First-principles data

The (001) surface plane of triclinic C14Cs2Te3 in P-1 was studied in r2SCAN+rVV10, where its surface energy equals 0.2 J m⁻².
V5O9 in P-1 was studied in r²SCAN, where its volumetric mass density equals 4.38 g/cm^3, its decomposition energy (negative if stable) equals 115 meV atom⁻¹, its cohesive energy per atom equals 6.05 eV atom⁻¹ and its density of states at the Fermi level equals 0.21 per eV per atom.